DFT results

With DFT (r2SCAN), we obtain for rhenium at the nickel position (Re_Ni) in fluorite-type NiSi2 (1 in 8) a cell parameter a of 5.429 angstrom, an average bond length at the dopant site (8 nearest neighbors) of 2.402 angstrom and a ΔV_atom/V_atom of 2.254 %.
With DFT (r2SCAN), we obtain for HfSc2Mg (P4/mmm, No. 123) a cell parameter a of 3.247 angstrom and a c of 8.886 angstrom.